We ran HSE06 hybrid DFT on Si on Hf's site next to Ti on Hf's site in monoclinic HfO2 [P21/c] (charge -1, spin 1/2, about C1 symmetry, nucleus: Hf with 7 O at 2.06 to 2.24 Å, 3.34 Å from the atom with the most spin) (remark: hardly checked against measurements for such a metal; the isotropic part lacks core polarization) and found that its hafnium-177 hyperfine interaction tensor eigenvalue closest to zero is 4.19 MHz, its ¹⁷⁷Hf principal hyperfine coupling constant (middle by magnitude) is 4.53 MHz and its ¹⁷⁷Hf principal hyperfine coupling constant (largest in magnitude) is 4.77 MHz.